Computed values

- Ag1 Al4 in C2/m, keeping the AgZn4 lattice: DFT (r2SCAN) electronic density of states near the Fermi level (within about 0.2 eV) 0.332 states/eV per atom, isotropically averaged Drude plasma energy 9.236 eV, bulk resistivity × MFP, directional mean 7.186 10⁻¹⁶ Ω m²
- C2 Si1 Ti1 in P3m1: DFT (r2SCAN) (remark: without LO-TO splitting) maximum zone-center phonon frequency (no LO-TO splitting) 747 cm⁻¹
- Nb1 V2 in I4_1/amd: r²SCAN+SOC electronic density of states near the Fermi level (within about 0.4 eV) 1.305 states/eV per atom
- Au2 Ga2 Se3 Te1 in C2: SOGGA (remark: without LO-TO splitting) maximum zone-center phonon frequency (no LO-TO splitting) 239 cm⁻¹